DFT results

single-layer hexagonal BN, reaction ZnEt2 → ZnEt* + Et* (dissociative adsorption), lateral cell size 1.35 nm²
functional: HSE06-D3(BJ)//r2SCAN+rVV10
remark: not checked against measurements
adsorption energy before reaction (negative if bound): -0.52 eV
reaction energy (from the separated reactants to the product): 0.86 eV

Ge(100)-(2×1), with one F on each dimer atom, etch step (*Ge)2(*GeF)GeF + NH3(g) → (*Ge)2(*GeF)Ge(NH2) + HF(g) (NH3 replacing F), 1.28 nm² cell
functional: rev-vdW-DF2//r2SCAN+rVV10
remark: not checked against measurements
adsorption energy before reaction (negative if bound): -0.94 eV
reaction energy (from the separated reactants to the separated products): 0.20 eV
reaction energy (from the separated reactants to the separated products, at the best site found): 0.13 eV
reaction energy (from the separated reactants to the adsorbed products, before desorption): -0.44 eV
desorption energy of the gaseous product: 0.64 eV

H-Si(100) surface (2×1, 1 H on each dimer atom), etch step (*Si)2(*SiH)SiH + H2O2(g) → (*Si)2SiH(OH) + *SiH(OH) (H2O2 breaking the Si-Si dimer bond; biaxially strained by -2%), 1.14 nm² slab model
functional: HSE06-D3(BJ)//r2SCAN+rVV10
remark: not checked against measurements
adsorption energy before reaction (negative if bound): -0.21 eV
reaction energy (from the separated reactants to the product): -5.09 eV

clean TiN(100), reaction H2S → SH* + H* (dissociative adsorption), lateral cell area of 1.16 nm²
functional: r2SCAN+rVV10
remark: not checked against measurements; its electronic state is in doubt
adsorption energy before reaction (negative if bound): -0.57 eV
reaction energy (from the separated reactants to the product): -0.82 eV

SiO2(101) (α-cristobalite, 4.9 single silanols/nm²), reaction O-Sn(tBu)(NMe2)2* + NH3 → O-Sn(tBu)(NH2)(NMe2)* + HNMe2 (co-reactant's ligand exchange; following O-H* + Sn(tBu)(NMe2)3 → O-Sn(tBu)(NMe2)2* + HNMe2; the grafted Sn is bonded to one O of the surface), lateral cell size 1.63 nm²
functional: HSE06-D3(BJ)//r2SCAN+rVV10
remark: not checked against measurements
adsorption energy before reaction (negative if bound): -0.67 eV
reaction energy (from the separated reactants to the separated products): -0.05 eV
reaction energy (from the separated reactants to the adsorbed products, before desorption): -0.47 eV
desorption energy of the gaseous product: 0.43 eV

LaF3(0001) facet, ligand transfer F* + Al(CH3)3 → CH3* + AlF(CH3)2, which hands CH3 to a top La atom (originally bonded to 9 F; already with 1 CH3 in place of as many F), A = 1.33 nm² per surface cell
functional: ωB97M-V//r2SCAN+rVV10
remark: not checked against measurements
adsorption energy before reaction (negative if bound): -1.53 eV
reaction energy (from the separated reactants to the adsorbed products, before desorption): -0.18 eV

amorphous Al2O3 with 7.2×10¹⁴ OH/cm², reaction O-H* + InMe3 → O-InMe2* + CH4 (first ligand exchange), lateral cell area of 1.11 nm²
functional: rev-vdW-DF2//r2SCAN+rVV10
remark: not checked against measurements; one patch of a glass that a learned potential made
adsorption energy before reaction (negative if bound): -1.05 eV
reaction energy (from the separated reactants to the separated products): -2.13 eV
reaction energy (from the separated reactants to the adsorbed products, before desorption): -2.32 eV
desorption energy of the gaseous product: 0.19 eV

bare A face of GaAs(111) reconstructed with 2×2 periodicity, reaction AsH2C(CH3)3(g) → AsHC(CH3)3* + H* (dissociative adsorption; AsHC(CH3)3 goes to the Ga atom and H to the As atom) at two bonded surface atoms (bare Ga and bare As), lateral cell area of 1.66 nm²
functional: r2SCAN+rVV10
remark: not checked against measurements
adsorption energy before reaction (negative if bound): -0.76 eV
reaction energy (from the separated reactants to the product): -0.62 eV

Si(001)-2×1 with H termination, reaction GeH3(g) + H* → GeH4(g) (abstraction by a radical) at a surface Ge atom next to Si, lateral cell size 2.36 nm²
functional: HSE06-D3(BJ)//r2SCAN+rVV10 with a ωB97M-V cluster correction
remark: not checked against measurements
adsorption energy before reaction (negative if bound): -0.30 eV
reaction energy (from the separated reactants to the separated products): -0.54 eV
reaction energy (from the separated reactants to the adsorbed products, before desorption): -0.76 eV
desorption energy of the gaseous product: 0.21 eV

otherwise unpassivated GaSb(110) surface, reaction H2(g) + CH3* → H* + CH4(g) (exchange with a surface group; the molecule's H atom bonds to the surface group's C atom, and the rest of the molecule stays on the surface) at a surface Ga atom, co-adsorbed H on an adjacent Sb, slab supercell with 1.58 nm² surface area per side
functional: HSE06-D3(BJ)//r2SCAN+rVV10
remark: not checked against measurements
adsorption energy before reaction (negative if bound): -0.11 eV
reaction energy (from the separated reactants to the separated products): -0.04 eV
reaction energy (from the separated reactants to the separated products, at the best site found): -0.32 eV
reaction energy (from the separated reactants to the adsorbed products, before desorption): -0.29 eV
desorption energy of the gaseous product: 0.25 eV

clean (001) surface of anatase TiO2, etch step *TiCl3 + HCl(g) → *TiCl3-Cl + H (on 1 Cl) (HCl splitting its H-Cl bond; once the site has reacted with 3 HCl), A = 1.28 nm² per surface cell
functional: ωB97M-V//r2SCAN+rVV10
remark: not checked against measurements; the surface is metastable, as it has a lower form
adsorption energy before reaction (negative if bound): -0.47 eV

clean IrO2(110), etch step CCl4(g) → CCl3 (on 1 Ir) + Cl (on 1 Ir), where the CCl3 is held only through its Cl, with no bond from its C to the surface (CCl4 breaking its C-Cl bond), A = 1.20 nm² per surface cell
functional: RPBE//r2SCAN+rVV10
remark: not checked against measurements
adsorption energy before reaction (negative if bound): -0.18 eV

chlorinated m-HfO2(-111) with 9.2 Cl/nm², ligand transfer Cl* + HBr → Br* + HCl, which hands Br to a top Hf atom (originally bonded to 4 O and 3 Cl), A = 1.31 nm² per surface cell
functional: rev-vdW-DF2//r2SCAN+rVV10
remark: not checked against measurements; includes the strain of a crowded layer
adsorption energy before reaction (negative if bound): -0.21 eV

amorphous GaF3, ligand transfer F* + TiCl4 → Cl* + TiFCl3, which hands Cl to a top Ga atom (originally bonded to 5 F), 1.39 nm² cell
functional: RPBE//r2SCAN+rVV10
remark: not checked against measurements; a ligand has nearly transferred in the adsorbed state; one site of one small amorphous model
adsorption energy before reaction (negative if bound): 0.23 eV

bare α-MoO3(010), ligand transfer O* + WOF4 → O-WOF3* + F*, which hands F to a top Mo atom (originally bonded to 6 O), 1.29 nm² cell
functional: ωB97M-V//r2SCAN+rVV10
remark: not checked against measurements; the slab may be too thin
adsorption energy before reaction (negative if bound): -0.64 eV
reaction energy (from the separated reactants to the product): 0.41 eV
reaction energy (from the separated reactants to the product, at the best site found): 0.23 eV

fluorinated wurtzite ZnO(10-10), with 11.9 F per nm², ligand transfer F* + HfCl4 → Cl* + HfFCl3, which hands Cl to a top Zn atom (originally bonded to 4 F and 1 O), 1.34 nm² cell
functional: r2SCAN+rVV10
remark: not checked against measurements; the surface is metastable, as it has a lower form
adsorption energy before reaction (negative if bound): -2.07 eV
reaction energy (from the separated reactants to the separated products): -0.74 eV
reaction energy (from the separated reactants to the adsorbed products, before desorption): -2.34 eV
desorption energy of the gaseous product: 1.60 eV

a-Si2N2O slab carrying 1.7 NH2, 3.4 OH and 3.4 NH per nm² of surface, etch step (*N)(*O)2Si(OH) + H2O(g) → (*N)(*O)Si(OH)2 + *OH (H2O breaking the Si-O back bond), Si site with initial Si-O bond lengths of 1.62, 1.63 and 1.63 Å and Si-N of 1.71 Å, cleavage of the 1.63 Å bond, 1.18 nm² surface cell
functional: RPBE//r2SCAN+rVV10
remark: not checked against measurements; one patch of a glass that a learned potential made; one site of one small amorphous model; the surface is metastable, as it has a lower form
adsorption energy before reaction (negative if bound): -0.43 eV
reaction energy (from the separated reactants to the product, at the best site found): 0.24 eV

hydroxylated bixbyite In2O3(111) (3.4 bridging OH nm⁻²), reaction O-Sn(iPr)(NMe2)2* + H2O → O-Sn(iPr)(NMe2)(OH)* + HNMe2 (co-reactant's ligand exchange; following O-H* + Sn(iPr)(NMe2)3 → O-Sn(iPr)(NMe2)2* + HNMe2; the grafted Sn is bonded to one O of the surface), lateral cell area of 1.78 nm²
functional: rev-vdW-DF2//r2SCAN+rVV10
remark: not checked against measurements
adsorption energy before reaction (negative if bound): -0.63 eV
reaction energy (from the separated reactants to the separated products): 0.16 eV
reaction energy (from the separated reactants to the separated products, at the best site found): -0.17 eV
reaction energy (from the separated reactants to the adsorbed products, before desorption): -0.99 eV
desorption energy of the gaseous product: 1.15 eV

NiCl2(10-14) facet, ligand transfer Cl* + Hdmae → dmae* + HCl (dmae = 2-dimethylaminoethoxide), which hands dmae to a top Ni atom (originally bonded to 5 Cl), A = 1.44 nm² per surface cell
functional: rev-vdW-DF2//r2SCAN+rVV10
remark: not checked against measurements
adsorption energy before reaction (negative if bound): -1.32 eV
reaction energy (from the separated reactants to the adsorbed products, before desorption): -0.59 eV
reaction energy (from the separated reactants to the separated products, in the surface's lowest form found): -0.58 eV

(0001) surface of β-Si3N4 terminated by NH2 (6.0 nm⁻²) and NH (6.0 nm⁻²), etch step (*N)2(*NH)SiBr + HF(g) → (*N)2(*NH)SiF + HBr(g) (HF replacing Br), 1.50 nm² slab model
functional: HSE06-D3(BJ)//r2SCAN+rVV10
remark: not checked against measurements
adsorption energy before reaction (negative if bound): -0.76 eV

bare MgO(100), ligand transfer O* + SOBr2 → O-SOBr* + Br*, which hands Br to a top Mg atom (originally bonded to 5 O), 1.41 nm² cell
functional: RPBE//r2SCAN+rVV10
remark: not checked against measurements
adsorption energy before reaction (negative if bound): -0.59 eV

otherwise unpassivated GaN(10-10) surface, reaction N2H4(g) + Cl* → N2H3* + HCl(g) (exchange with a surface group; the molecule's H atom bonds to the surface group's Cl atom, and the rest of the molecule stays on the surface) at a surface Ga atom, co-adsorbed H on an adjacent N, slab supercell with 1.32 nm² surface area per side
functional: r2SCAN+rVV10
remark: not checked against measurements
adsorption energy before reaction (negative if bound): -2.37 eV
reaction energy (from the separated reactants to the separated products): 0.40 eV

dimerized diamond(100)-(2×1) surface with a full monolayer of H, one per dimer atom, etch step (*C)2(*CH)CH + H(g) → (*C)2CH2 + *CH• (H• breaking the C-C dimer bond), A = 1.01 nm² per surface cell
functional: ωB97M-V//r2SCAN+rVV10
remark: not checked against measurements; its electronic state is in doubt
adsorption energy before reaction (negative if bound): 0.06 eV

InF3(01-12) facet, ligand transfer F* + CCl4 → Cl* + CFCl3, which hands Cl to a top In atom (originally bonded to 6 F), A = 1.17 nm² per surface cell
functional: rev-vdW-DF2//r2SCAN+rVV10
remark: not checked against measurements
adsorption energy before reaction (negative if bound): -0.30 eV
reaction energy (from the separated reactants to the separated products): -0.51 eV
reaction energy (from the separated reactants to the adsorbed products, before desorption): -0.42 eV

3C-SiC(001)-2x1, H-covered except at the site, reaction SiHCl3(g) → SiHCl2* + Cl* (dissociative adsorption) at the two atoms of one dimer (bare Si and bare Si), lateral cell area of 1.52 nm²
functional: HSE06-D3(BJ)//r2SCAN+rVV10
remark: not checked against measurements
adsorption energy before reaction (negative if bound): -0.77 eV
reaction energy (from the separated reactants to the product): -3.38 eV

otherwise hydrogen-covered germanium (001)-(2×1) surface, reaction Ge2H6(g) → GeH3* + GeH3* (dissociative adsorption; GeH3 goes to the Ge atom and GeH3 to the P atom) at the two atoms of one dimer (bare Ge and bare P), lateral cell area of 2.56 nm²
functional: rev-vdW-DF2//r2SCAN+rVV10
remark: not checked against measurements
adsorption energy before reaction (negative if bound): -0.31 eV
reaction energy (from the separated reactants to the product): -0.64 eV

CdF2(111) facet, ligand transfer F* + TiCl4 → Cl* + TiFCl3, which hands Cl to a top Cd atom (originally bonded to 7 F), A = 1.50 nm² per surface cell
functional: ωB97M-V//r2SCAN+rVV10
remark: not checked against measurements
adsorption energy before reaction (negative if bound): -1.55 eV
reaction energy (from the separated reactants to the separated products): -1.00 eV
reaction energy (from the separated reactants to the adsorbed products, before desorption): -2.13 eV
desorption energy of the gaseous product: 1.12 eV

ScF3(100) surface at a six-coordinate site, ligand transfer F* + SiCl4 → Cl* + SiFCl3, which hands Cl to a top Sc atom (originally bonded to 6 F), A = 1.62 nm² per surface cell
functional: RPBE//r2SCAN+rVV10
remark: not checked against measurements
adsorption energy before reaction (negative if bound): 0.25 eV
reaction energy (from the separated reactants to the separated products): -0.14 eV
reaction energy (from the separated reactants to the adsorbed products, before desorption): 0.00 eV
desorption energy of the gaseous product: -0.14 eV

unpassivated Nb(110) surface, reaction CoCp(CO)2 → Co(C5H5)(CO)* + CO* (dissociative adsorption), lateral cell area of 1.23 nm²
functional: rev-vdW-DF2//r2SCAN+rVV10
remark: not checked against measurements
adsorption energy before reaction (negative if bound): -5.27 eV
reaction energy (from the separated reactants to the product): -5.06 eV
reaction energy (from the separated reactants to the product, at the best site found): -5.39 eV

fluorinated monoclinic ZrO2(-111), with 18.0 F per nm², ligand transfer F* + Al(C2H5)3 → C2H5* + AlF(C2H5)2, which hands C2H5 to a top Zr atom (originally bonded to 5 F and 3 O), 1.33 nm² cell
functional: r2SCAN+rVV10
remark: not checked against measurements; the starting site has a lower form; the surface is metastable, as it has a lower form
adsorption energy before reaction (negative if bound): -0.95 eV
reaction energy (from the separated reactants to the separated products): 0.07 eV
reaction energy (from the separated reactants to the adsorbed products, before desorption): -1.44 eV
desorption energy of the gaseous product: 1.52 eV

ZnF2(110) facet, ligand transfer F* + CCl4 → Cl* + CFCl3, which hands Cl to a top Zn atom (originally bonded to 5 F), A = 1.65 nm² per surface cell
functional: r2SCAN+rVV10
remark: not checked against measurements
adsorption energy before reaction (negative if bound): -0.81 eV
reaction energy (from the separated reactants to the separated products): -0.52 eV
reaction energy (from the separated reactants to the adsorbed products, before desorption): -1.31 eV
desorption energy of the gaseous product: 0.80 eV

AlN(10-10) surface with one OH bonded to each topmost Al atom and one H to each topmost N atom, reaction O-H* + AlMe3 → O-AlMe2* + CH4 (first ligand exchange), lateral cell size 0.93 nm²
functional: RPBE//r2SCAN+rVV10
remark: not checked against measurements
adsorption energy before reaction (negative if bound): -0.26 eV
reaction energy (from the separated reactants to the separated products): -2.10 eV
reaction energy (from the separated reactants to the adsorbed products, before desorption): -2.02 eV
desorption energy of the gaseous product: -0.09 eV